First-principles data

With DFT-PBE, we obtain for the (100) surface of TiIrSi2 (Pmn21) (3.9 Å film) a workfunction of 4.67 eV.

Calculations on hcp Cu(0001) surface (P63/mmc) (4.1 Å film) with DFT-PBEsol yield a workfunction of 4.85 eV. When Cu (fcc, Fm-3m) is measured, the work function is 4.4 eV (polycrystal).

With DFT-PBE, we obtain for TiZrSiGe(010) surface (P21/m) (7.4 Å film) a workfunction of 3.45 eV.

Calculations on the (0001) surface of Na (P63/mmc) (9.3 Å film) with RPBE yield a workfunction of 2.85 eV. Experimentally, Na (bcc, Im-3m) has a work function of 2.75 eV.

Calculations on a thin film exposing the (10-11) face of Al2Li3 (about 11 Å thick ({411} on the underlying cubic axes), with Cd for the outermost Li) with DFT-PBEsol yield a workfunction of 4.14 eV.

With DFT-PBE, we obtain for a thin film exposing the (110) face of VB (about 8 Å thick) a workfunction of 4.32 eV.

Calculations on the (101) surface of Ni2B (I4/mcm) (8.0 Å film) with DFT-PBEsol yield a workfunction of 4.96 eV.

Calculations on the (100) surface of Pt2NiTe3 (C2/m) (8.3 Å film) with DFT-PBEsol yield a workfunction of 4.79 eV.

Calculations on PtRuGeSi(001) surface (P21) (9.9 Å film) with DFT (r2SCAN) yield a workfunction of 4.48 eV.

Calculations on CuAl2(0001) surface (P-3m1) (18.7 Å film) with DFT (LDA) yield a workfunction of 4.39 eV.

Calculations on Au3Ti(100) surface (I4/mmm) (8.5 Å film) with revPBE yield a workfunction of 4.58 eV.

With DFT-PBE, we obtain for ordered W0.5Mo0.5Si2(010) surface (Cmmm) (15.7 Å film) a workfunction of 4.47 eV.

Calculations on the (100) surface of Si2CGe (Pmn21) (5.0 Å film) with DFT (LDA) yield a workfunction of 5.04 eV.

With DFT-PBEsol, we obtain for VTi2Zr2N5(010) surface (Imm2) (4.4 Å film) a workfunction of 2.70 eV.

With DFT (r2SCAN), we obtain for RuMoV2(110) surface (Fm-3m) (4.2 Å film) a workfunction of 4.53 eV.

Calculations on RuWTa2(110) surface (P4/mmm) (11.2 Å film) with r2SCAN+SOC yield a workfunction of 4.73 eV.